DFT results

## cubic Sc$_{2}$O$_{3}$, substitutional indium impurity at the scandium site, substitutional site 8a, coordination number 6 with O ligands, mean bond length at the site 2.12 Å
r2SCAN results
remark: this charge state isn't settled
minimum In–O interatomic distance in charge state +1: 2.15 Å
off-center displacement of In (charge state +1): 0.04 Å